First-principles data

Crystal & Space group & Case & Functional & Remark & Result \\
\hline
Mo$_2$Te$_3$S & Cm & - & DFT (r2SCAN) & doubtful: it includes the strain energy of another functional's geometry & energy of formation -0.45 eV/atom \\
IrPtO$_4$ & Cmmm & F replacing O (next to 1 Ir and 2 Pt), 1 out of 16 & DFT-PBEsol & - & substitution energy 0.33 eV \\
(0001)-oriented CoNi$_3$ surface & P6$_3$/mmc & d$_{slab}$ = 8.0 Å & DFT (LDA) & - & net moment 0.92 μB/atom \\
Ta$_2$W$_2$GeSi$_7$ & Cm & Al replacing Ge, 1 out of 4 & DFT (r2SCAN) & - & lattice constant a 8.012 Å; lattice constant b 4.609 Å; lattice constant c 9.192 Å; mean distance from the doped site to its 10 nearest neighbours 2.671 Å; change in volume per atom 0.064 % \\
GaAlAs2 & Cm & (010) surface, 6.0 Å film & PET-OMat-S (machine-learned potential) & - & surface energy 0.67 J/m2 \\
Ga$_2$AlInP$_4$ & Pm & - & DFT-PBE & doubtful: it includes the strain energy of another functional's geometry & energy of formation -0.40 eV/atom \\
MgZn4S5 & Imm2 & - & DFT-PBEsol & - & energy of formation -0.94 eV/atom \\
Al6As4SbP & Cm & (010) surface, 18.4 Å film & DFT-PBE & - & mean distance to the nearest neighbour 2.455 Å; distance between the film's outermost nuclei 16.89 Å; shortest distance between two atoms 2.393 Å \\
GaAlP$_2$ & Pm & - & DFT-PBEsol & - & lattice constant a 7.720 Å; lattice constant b 3.860 Å; lattice constant c 10.89 Å; density 3.246 g/cm³; mean distance to the nearest neighbour 2.360 Å; β of the conventional cell 90.00 ° \\
D022 NbAl3 & I4/mmm & Ga substituting for Al (site 2 of 2), 1 in 27 & DFT-PBEsol & - & density of states within about 0.4 eV of the Fermi level 0.158 states/eV per atom \\
(11$\bar{2}$0)-oriented MgZnNF surface & P$\bar{6}$m2 & d$_{slab}$ = 7.0 Å & PBEsol+D3 & doubtful: it includes the strain energy of another functional's geometry & surface energy 0.82 J/m2 \\
Cd$_3$HgSTe$_3$ & R3m & - & Stillinger-Weber (force field) & - & elastic constant C44 19.24 GPa; Poisson's ratio (Hill average) 0.302; longitudinal speed of sound in a polycrystal 3.453 km/s; transverse speed of sound in a polycrystal 1.838 km/s; elastic Debye temperature 193.7 K \\